First-principles data

With rev-vdW-DF2//r2SCAN+rVV10, we obtain for the etch step HF(g) → F (on 1 Hf) + H (on 1 O) (HF splitting its H-F bond, starting over Hf and O) on aminated monoclinic HfO$_{2}$(001) surface carrying 3.8 μ-NH$_{2}$ and 3.8 μ-OH groups per nm² (surface area of 1.06 nm² per cell) (remark: not checked against measurements; the surface is metastable, as it has a lower form) an energy change from the separated reactants to the product of -1.10 eV and an overall reaction energy of the same dissociative step from non-interacting reactants to the most stable final state found (which may not be bonded as written) of -1.26 eV.